Calculated properties

We ran DFT (PBEsol) on TiTaNb2Ru8 (R3m) and found that its V/N is 15 A^3/atom. When WMoO4 (P-6m2) (uniaxially strained by +1% along [1-100], zero transverse strain) is calculated with PBE+D3(BJ) (remark: without LO-TO splitting), the maximum zone-center phonon frequency (no LO-TO splitting) is 714 cm^-1. When In2TeSe (R3m) is calculated with PET-OMat-S+D3(BJ) (machine-learned potential), the frequency of the lowest Γ-point optical mode (negative values denote imaginary frequencies) is 33.38 cm^-1. We ran DFT-LDA on WVS2Te2 (P-6m2) and found that its mean density of states in a window of roughly ±0.2 eV centred on E_F is 0.494 states/eV per atom, its spin polarisation in the vicinity of the Fermi level is -19.85 % and its maximum local spin moment is 0.637 μB.